According to r2SCAN, Ni at infinite dilution in Ta2Nb3C4 (space group #12) has a heat of solution of Ni of 1.80 eV, a heat of solution of Ni at saturation of 2.05 eV and a change of volume by one atom of Ni of 7.3 Å³.
At the r2SCAN level, the Fe11Rh5 (210) surface (space group #123) shows a surface energy of 2.55 J/m².
According to r²SCAN's bands with HSE06's correction to the gap (with spin-orbit coupling), InSbSi2Te6 (space group #146) (temperature: 300, doping: 20) has a calculated band gap with spin-orbit coupling, negative for an overlap of 0.92 eV.
According to r2SCAN, Fe5Ni2 (space group #12) has a bulk modulus of 182 GPa.
At the r2SCAN level, the K3V5O14 (0001) surface (space group #157) (remark: may be polar) shows a surface energy of 0.62 J/m².
At the r²SCAN with the RPA's correction level, TiPd2 (space group #139) shows a mean energy of a set of vacancies with the RPA's correction of 1.83 eV.
At the r²SCAN+rVV10 level, TiBi (space group #129) shows a mean energy of a set of vacancies of 1.66 eV.
At the r²SCAN+rVV10 level, a neutral bismuth vacancy (V(Bi)) in NaAgBi (space group #187) shows a change of the net moment by a vacancy of 0.00 μB.
According to PBEsol, half-Heusler GdNiBi has a formation energy of -0.72 eV per atom.
According to HSE06, Tb(SeO3)Cl (space group #62) has a volume of 19.1 Å³ per atom.
According to r2SCAN, Zn2Ni3SnO8 (space group #12) has a largest atomic moment of 1.59 μB, a magnetisation of 0.32 T, a size of the spin polarisation at Fermi level of 100 % and a lead of parallel spins over the best other order of 12 meV per magnetic atom.
At the r2SCAN level, K2ZnSe2 (space group #72) shows a volume of 29.4 Å³ per atom.
At the PBEsol level, Zr3Ti2Si3 (space group #193) shows a shear modulus of 96 GPa and a Young's modulus of 235 GPa.
According to HSE06, AgAl5Se8 (space group #111) has a calculated band gap of 2.26 eV.
At the r²SCANh level, Ca7Ag16MgSe16 (space group #164) shows a net magnetic moment of 0.00 μB per atom.
According to HSE06, Pb5Zr3Ti2O15 (space group Cm) has a net magnetic moment of 0.00 μB per atom.
According to r2SCAN, Y2AgHg (space group #225) has a net magnetic moment of 0.00 μB per atom.
According to r2SCAN, LaTaN3 (space group #8) has a net magnetic moment of 0.00 μB per atom.
At the r²SCAN+U level, the NaV2O4 (100) surface (space group #15) shows an adsorption energy of H on an anion of 0.03 eV.
According to HSE06, TlFeO3 (space group #62) has a calculated least direct gap of 2.03 eV, a density of 9.06 g/cm³ and an energy above competing phases of 54 meV/atom.
At the r²SCAN+rVV10 level, InGaTe3 (space group #9) shows a shear modulus of 16 GPa and a Young's modulus of 39 GPa.
According to r²SCAN, for its lowest face, Ti2NbSn (space group #63) has a surface energy of 1.61 J/m² and a work function of 4.20 eV.
At the r²SCAN+D4 level, Bi2Ge2S5 (space group P-3m1) shows a volume of 23.6 Å³ per atom.
According to r2SCAN, GaV3O9 (space group #15) has an energy of the cheapest swap of two unlike atoms of 1.56 eV.